First-principles data

r2SCAN+rVV10 gives the reaction O-H* + O-Hf(NEtMe)3* → (O)2Hf(NEtMe)2* + HNEtMe (later ligand exchange; following O-H* + Hf(NEtMe)4 → O-Hf(NEtMe)3* + HNEtMe; the grafted Hf is bonded to one O of the surface) on Si(100) (2×1) dimer surface, one OH and one H per dimer, OH on the same-side atom of successive dimers (1.18 nm² cell) (remark: may be largely strain) a length of the new Hf-O bond in the product of 1.98 Å.
r2SCAN on HSE06 geometries gives the H–N complex (H$_\text{i}$–N$_\text{i}$) in 4H-silicon carbide (4H polytype, charge +1, spin 1/2, about Cs symmetry, nucleus: C with 4 Si at 1.84 to 1.91 Å, 2.7 Å from the atom with the most spin, mean of 2 alike) a net spin on the atom (in its Voronoi cell) of 0.029 electrons.
rev-vdW-DF2 predicts that AlCl(ads) on Mo(111) (remark: this method missed its lab check; some starts fell apart, so it may be short-lived) has an adsorption energy (negative if bound) of -3.53 eV and a formation energy (against Al(s), HCl(g) and H2(g)) of -3.14 eV.
HSE06-D3(BJ)//r2SCAN+rVV10 predicts that a neutral Ga atom on Si's site in 4H-SiC(0001) with hydrogen surface termination (0.98 nm² cell) (remark: r2SCAN+rVV10 missed its lab check; a state is metallic, and so sensitive to the k-mesh; its electronic state is in doubt) has a segregation energy from the fifth atomic layer to the top atomic layer (negative if favourable) of 0.08 eV, a segregation energy from the fifth atomic layer to the third atomic layer (negative if favourable) of 0.03 eV and a segregation energy from the fifth atomic layer to the top atomic layer, with that site's H gone to the gas as ½ H2 (negative if favourable) of -1.39 eV.